DFT results

MnTaP₂ (space group P3̄m1, trigonal) was studied in MACE-MPA-0 (machine-learned potential), where its volume equals 14.0 Å³ per atom.
Within PET-OMat-S (machine-learned potential), Pb₇S₅Te₂ (space group C2/m, monoclinic) (uniaxially strained by -1.5% along [010]) is found to have a volume of 29.2 Å³ per atom.
Within DFT (r2SCAN), Hf₃ZrNb₂N₆ (space group P3m1, trigonal) is found to have a volume of 11.3 Å³ per atom.
CsRbO (space group F4̄3m, cubic) was studied in DFT (PBE), where its lowest optical phonon at the zone centre (negative if imaginary) equals 92.98 cm⁻¹.
PtNi₃Cu₂Al₄ (space group P3m1, trigonal) was studied in DFT (PBEsol), where its volume equals 13.6 Å³ per atom.
Within DFT (PBEsol), Ni₂GeSi (space group Pmc2₁, orthorhombic) (under biaxial strain of +3% in the (001) plane) is found to have a lattice constant a of 3.526 Å, a lattice constant b of 5.793 Å, a lattice constant c of 5.043 Å, a density of 7.031 g/cm³, a mean distance to the nearest neighbour of 2.304 Å and a shortest distance from Ni to its first shell of neighbours of 2.280 Å.
Within DFT (PBE), Zr₃CN₂ (space group Immm, orthorhombic) (uniaxial [001] strain of +2%, laterally clamped) is found to have a density of states within about 0.2 eV of the Fermi level of 0.289 states/eV per atom, an energy relative to the unstrained cell of 6.919 meV/atom and a uniaxial stress, positive in tension of 8.401 GPa.
Within DFT (PBE), SiGe (space group Cm, monoclinic) (at 1 GPa) is found to have a computed band gap of 0.00 eV. When Si0.5Ge0.5 (alloy, amorphous) is measured, the optical gap is 1.45 eV (film, hydrogenated a-Si,Ge:H, about 50 at.% Ge, glow discharge, Tauc plot).
Within DFT (LDA), PZT 50/50 (Pb₂ZrTiO₆) (space group P4/mmm, tetragonal) (at 2.5 GPa) (remark: doubtful) is found to have a mean electron mass of 0.27 electron masses.
WMo₃Se₈ (space group Pmm2, orthorhombic) (+2.4% shear, axes [100] and [010]) was studied in PBE+D3(BJ), where its mean distance to the nearest neighbour equals 2.526 Å, its shortest distance from W to its first shell of neighbours equals 2.527 Å and its longest distance from W to its first shell of neighbours equals 2.534 Å.
Within r²SCAN+D4, SrCdZnAs₂ (space group P3m1, trigonal) (under biaxial strain of +1% in the (0001) plane) (remark: without LO-TO splitting) is found to have a top optical phonon of 186 cm⁻¹.
In₂NiSn (space group Fm3̄m, cubic) was studied in MS2, where its volume equals 20.6 Å³ per atom.
Pb₂AlTaO₆ (space group P4/mmm, tetragonal) (under biaxial strain of +1% in the (001) plane) was studied in GW (G0W0 from PBE), where its computed band gap equals 2.67 eV.
magnesium tin nitride (MgSnN₂) (space group P3m1, trigonal) (under biaxial strain of -2% in the (0001) plane) was studied in DFT (PBE), where its lowest optical phonon at the zone centre (negative if imaginary) equals 119.3 cm⁻¹.
Within rev-vdW-DF2, PtTe2 (space group P-3m1) (+2% uniaxial strain along [0001]) is found to have a lowest optical phonon at the zone centre (negative if imaginary) of 102.3 cm⁻¹.
Within DFT (r2SCAN), TaNb2N3 (space group C2/m) is found to have a lattice constant a of 13.73 Å, a lattice constant b of 3.094 Å, a lattice constant c of 6.222 Å, a density of 10.47 g/cm³, a mean distance to the nearest neighbour of 2.155 Å and a β of the conventional cell of 101.0 °.